Simulation summary

| Crystal | Symmetry | System | Theory | Remark | Result |
|---|---|---|---|---|---|
| SiCl₄ on the clean diamond(100)-(2×1) surface with symmetric dimers | - | coverage 0.99 per nm², intact | RPA@PBEsol//r2SCAN+rVV10 | not checked against measurements; at best metastable, as a reacted form is lower in r2SCAN+rVV10 | adsorption energy E_ads (negative = exothermic) -0.30 eV |
| SiH₃(NiPr₂) on an amorphous Al₂O₃ film surface with [OH] = 7.2 nm⁻² | - | coverage 0.90 per nm², intact | RPBE-D3//r2SCAN+rVV10 | not checked against measurements; one small patch, and a learned potential made the glass; the surface is metastable, as it has a lower form | adsorption energy E_ads (negative = exothermic) -0.96 eV |
| otherwise clean Si(001)-(2×1) with a Ge top layer | - | reaction PH* → P* + H* (decomposition of an adsorbed fragment; the group's H moves to a surface Ge atom that is two bonds from its site) bridging the two atoms of one dimer (Ge and Ge), 2.36 nm² cell | r2SCAN+rVV10 | - | ZPE correction to Ea -0.09 eV; ZPE contribution to the reaction energy ΔE -0.02 eV |
| amorphous InGaZnO₄ | - | O atom (bonded to 2 In and 1 Ga at 1.88 to 2.17 Å), defect-free, quenched sample 7 | r2SCAN with semicore states | such values missed their lab check; a learned potential made the glass | ¹⁷O quadrupolar coupling constant C_Q 6.48 MHz |
| diamond cubic Si | Fd3̄m | Si vacancy paired with an O interstitial defect, charge +1, spin 1/2, about C2v symmetry, nucleus: Si with 4 Si at 2.35 Å, 3.86 Å from the atom with the most spin, mean of 2 alike | HSE06 | the isotropic part lacks core polarization | ²⁹Si Fermi contact term -9.19 MHz; axial spin-dipolar term b of the ²⁹Si A-tensor (A∥ = a_iso + 2b) 0.84 MHz |
| W(110) surface carrying 7.1 adsorbed fluorine atoms per nm², with no termination before adsorption | - | reaction 1/2 F2(g) → F(surface), 0.85 nm² cell | r2SCAN+rVV10 | this method missed its lab check | cumulative average reaction energy up to this coverage, starting from zero -4.22 eV; avg. reaction energy, initial coverage 4.7 nm⁻², final coverage as stated -4.28 eV |
| antipolar orthorhombic (Pbca) ZrO2 | - | stress-free | PBEsol | not checked against measurements | energy relative to the polar orthorhombic Pca2_1 phase -11.2 meV per formula unit |
| 4L MoS₂ (AbA/BcB/CbC/AcA) | - | sites lettered from the bottom, anions in capitals | LDA | not checked against measurements; the LDA lacks long-range dispersion | Eb per interface 12.73 meV/Å^2 |